| crystal | system | theory | remark | vacuum level on the side the polarization points toward minus that on the opposite side [eV] |
|---|---|---|---|---|
| a free-standing (011) film of 8 cation layers cut from polar orthorhombic (Pca21) HfO2 | polar axis c, 1×2 cell, with 3 × (F⁻ added on the positive face and O replaced by F on the negative face) per 74 Å² cell | r²SCAN on r²SCAN+rVV10 geometries | not checked against measurements; it may have no barrier to the lower form; only metastable | 0.61 |